Simulation summary

Task: estimate the r2SCAN result for aluminum antimonate (AlSbO4) in Cmmm.
Answer: density 5.77 g/cm³, energy above competing phases 8 meV/atom and cohesive energy 5.22 eV/atom

Q: What does r²SCAN+D4 give for HfS2 in P63/mmc?
A: The density is 5.92 g/cm³ and the energy above competing phases is 244 meV/atom.
When HfS2 (hexagonal, P-3m1) is measured, the density is 6.03 g/cm³ (theoretical density).

Task: estimate the r2SCAN result for SrGa2O4 in C2.
Answer: density 4.74 g/cm³, energy above competing phases 25 meV/atom and cohesive energy 5.09 eV/atom

Task: estimate the PBEsol result for Li2Ti4C5 in P-3m1.
Answer: density 4.07 g/cm³, energy above competing phases 279 meV/atom and states at Fermi level 0.55 per eV per atom

Q: What does r²SCAN+rVV10 give for ScIrSe3 in P21/c (nonmagnetic calculation)?
A: The density is 7.68 g/cm³ and the cohesive energy is 4.97 eV/atom.

Q: What does r2SCAN give for Zn3InGe4O12 in R3?
A: The density is 6.24 g/cm³, the energy above competing phases is 101 meV/atom, the cohesive energy is 4.46 eV/atom and the states at Fermi level is 0.06 per eV per atom.

Task: estimate the rev-vdW-DF2 result for Zr3As2Se2 in R-3m.
Answer: density 6.18 g/cm³, energy above competing phases 30 meV/atom and states at Fermi level 0.38 per eV per atom

Task: estimate the optB88-vdW result for AlSiS3 in Cmc21.
Answer: density 2.56 g/cm³ and energy above competing phases 32 meV/atom